First-principles data

1. Ti₂CN [I4₁/amd], W diffusing by the vacancy mechanism, ordered-alloy cell, substitutional defect at Ti as a complex with a Ti monovacancy: PBEsol on r2SCAN geometries (remark: not checked against measurements) solute-vacancy binding energy (positive if they attract) 0.45 eV
2. AlRu [Pm3̄m], Fe diffusing by the vacancy mechanism, on the Al sublattice, in a pair with one Al vacancy: RPBE on r2SCAN geometries (remark: not checked against measurements; the vacancy wasn't relaxed in its final electronic state) solute-vacancy binding energy (positive if they attract) -0.02 eV